stannite-type copper zinc germanium sulfide, B<sub>Ge</sub> defect, 1 in 4
functional: BEEF-vdW
substitution energy E<sub>sub</sub>: 0.50 eV